Mg2TaN3 (space group C2/c), +0.75% uniaxial strain along [010] by HSE06 → a-axis lattice constant 9.435 Å, lattice constant b 6.199 Å, c-axis lattice parameter 5.660 Å, ρ_calc 6.145 g cm⁻³, average nearest-neighbour interatomic distance 2.007 Å, minimum first-shell coordination distance d_min of N 1.918 Å